Formula  Space group  Case  Functional  Remark  Result
hexagonal gallium nitride  -  pair made of aluminum incorporated on the gallium sublattice and manganese incorporated on the gallium sublattice, charge 0, spin 2, about Cs symmetry, nucleus: Ga with 4 N at 1.94 to 1.95 Å, 3.2 Å from the atom with the most spin, mean of 2 alike  r²SCAN on HSE06 geometries  -  atomic spin population (Voronoi partitioning) 0.012 electrons
4H-silicon carbide  P6_3mc, hexagonal  ruthenium incorporated on the silicon sublattice, 4H polytype, charge +1, spin 1/2, on the hexagonal site of Si, about C1 symmetry, nucleus: Si with 4 C at 1.87 to 1.91 Å, 3.11 Å from the atom with the most spin  DD-PBE0 on HSE06 geometries  sensitive to the k-mesh  atomic spin population (Voronoi partitioning) 0.012 electrons
monoclinic hafnia  P2_1/c, monoclinic  rhodium incorporated on the hafnium sublattice, charge +1, spin 1, about C1 symmetry, nucleus: Hf with 7 O at 2.02 to 2.30 Å, 3.45 Å from the atom with the most spin  r²SCAN on HSE06 geometries  -  atomic spin population (Voronoi partitioning) 0.001 electrons
HZO  Pc, monoclinic  tantalum incorporated on the hafnium sublattice, polar orthorhombic phase, Hf and Zr in alternate (001) planes, charge -2, spin 1/2, about C1 symmetry, nucleus: Hf with 7 O at 2.06 to 2.44 Å, 3.13 Å from the atom with the most spin  DD-PBE0 on HSE06 geometries  this charge is never the stable one  atomic spin population (Voronoi partitioning) 0.078 electrons
rutile tin dioxide  -  pair made of aluminum incorporated on the tin sublattice and aluminum incorporated on the tin sublattice, charge -1, spin 1/2, about Cs symmetry, nucleus: Sn with 6 O at 2.04 to 2.21 Å, 2.21 Å from the atom with the most spin  DD-PBE0 on HSE06 geometries  -  atomic spin population (Voronoi partitioning) -0.006 electrons
diamond-cubic Ge  Fd-3m  Co on Ge's site, at the measured lattice, charge 0, spin 1/2, about C3v symmetry, nucleus: Ge with 1 Co at 2.35 Å and 3 Ge at 2.45 Å, 2.35 Å from the atom with the most spin  PBEsol on HSE06 geometries  another electronic state than HSE06's; may be spin-contaminated  atomic spin population (Voronoi partitioning) 0.061 electrons
rutile titanium dioxide  P4_2/mnm, tetragonal  pair made of gallium incorporated on the titanium sublattice and a hydrogen interstitial, charge -1, spin 1/2, about C1 symmetry, nucleus: O with 3 Ti at 1.87 to 2.04 Å, 2.04 Å from the atom with the most spin  r²SCAN on HSE06 geometries  -  atomic spin population (Voronoi partitioning) 0.010 electrons
zinc-blende SiGe  -  pair made of boron incorporated on the silicon sublattice and a fluorine interstitial, an ordered alloy, charge -1, spin 1/2, about C3v symmetry, nucleus: F with 1 B at 1.43 Å, part of the defect, 2.2 Å from the atom with the most spin  PBEsol on HSE06 geometries  this charge is never the stable one; probably depends on the cell's size  atomic spin population (Voronoi partitioning) 0.025 electrons
diamond cubic silicon  -  pair made of a substitutional gold atom and a substitutional sulfur atom, charge +1, spin 1, about C3v symmetry, nucleus: Au with 3 Si at 2.40 Å and 1 S at 2.71 Å, part of the defect and with the most spin  PBEsol on HSE06 geometries  the ground state is unsure  atomic spin population (Voronoi partitioning) 0.321 electrons
alpha-quartz GeO2  P3121  Y on Ge's site next to Y on Ge's site, charge -1, spin 1/2, about C1 symmetry, nucleus: O with 2 Ge at 1.77 to 1.93 Å and 1 Y at 2.37 Å, part of the defect, 2.42 Å from the atom with the most spin  r²SCAN on HSE06 geometries  this charge is never the stable one  atomic spin population (Voronoi partitioning) 0.060 electrons
sapphire (aluminum oxide)  -  pair made of fluorine incorporated on the oxygen sublattice and lanthanum incorporated on the aluminum sublattice, charge 0, spin 1/2, about C1 symmetry, nucleus: La with 9 O at 2.15 to 3.05 Å and 1 F at 2.22 Å, part of the defect, 3.09 Å from the atom with the most spin  HSE06  this charge is never the stable one  atomic spin population (Voronoi partitioning) 0.192 electrons; s contribution to the site's PAW-sphere spin magnetisation 0.008 electrons; atomic p spin population ρ_p (PAW sphere) 0.017 electrons; d contribution to the site's PAW-sphere spin magnetisation 0.090 electrons; f-orbital spin population in the atom's PAW sphere 0.037 electrons
wurtzite AlN  P63mc  Ru on Al's site, charge +2, spin 1/2, about Cs symmetry, nucleus: Ru with 4 N at 1.86 to 1.96 Å, part of the defect and with the most spin  DD-PBE0 on HSE06 geometries  -  atomic spin population (Voronoi partitioning) 0.684 electrons